Calculated properties

Y6BiP2S3 (C2/m) | r²SCAN | mean imaginary dielectric constant ε₂ due to interband transitions at wavelengths of 800 to 2500 nm: 13
Al4 Pd1 Rh1 Sr2 (Amm2) | r²SCAN | V/N: 22.3 Å3/atom
Cr1 N2 Sr1 (Cmce) | r²SCAN | Cr 3d electron count per atom (filled states): 4.4 | occupied Cr 3d band centre relative to EF: -3.76 eV | N 2p electron count per atom (filled states): 4.3 | occupied N 2p band centre relative to EF: -4.39 eV
Cs1 Rb2 Sb1 Se4 (I-4) | HSE06 | theoretical minimum direct band gap: 2.66 eV | theoretical band gap with SOC: 2.61 eV | theoretical lowest direct energy gap with spin–orbit effects: 2.61 eV
Am2 Mo1 O9 Ra3 (P-3m1) | r²SCAN | abs(m_spin) on Am (SOC): 4.88 μB | abs(m_spin) on Mo (SOC): 0.38 μB | spin contribution to the total magnetic moment with SOC: 11.66 μB per formula unit
H2 Li1 N1 O3 S1 (Pca2_1) | r²SCAN | electron density-of-states effective mass: 0.59 m₀ | CB effective density of states at 300 K: 1.1e+19 per cm³ | energy difference between the first and second conduction bands: 0.37 eV | effective hole mass: 26 m₀ | hole density-of-states effective mass: 16 m₀ | 300 K effective density of valence-band states NV: 1.6e+21 per cm³
Al2VBr8 (C2/c) | r2SCAN+U+rVV10 | formation energy per atom: -1.24 eV per atom
O11 Ti6 (P-1) | r2SCAN+U | hole effective mass along a direction 3° from [1−10]: 2.9 m₀ | hole effective mass along a direction 21° from [110]: 19 m₀
As1 U1 (R-3m) | r²SCAN | mean imaginary dielectric constant ε₂ due to interband transitions at wavelengths of 800 to 2500 nm: 15
Mo2 Ni1 P4 Ti1 (P-3m1) | r²SCAN | V/N: 14.1 Å3/atom
S2 Ti9 (I4_1/amd) | r²SCAN | average QTAIM atomic volume of Ti: 15.3 Å^3 | average QTAIM atomic volume of S: 19.7 Å^3
La1 Se3 Y2 (Immm) | r2SCAN+rVV10 | modulus of elasticity in shear: 35.6 GPa | Young's modulus of elasticity: 93.5 GPa | Poisson's ratio σ: 0.31 | mass density: 6.10 g/cm³ | B: 83.0 GPa | AU: 4.3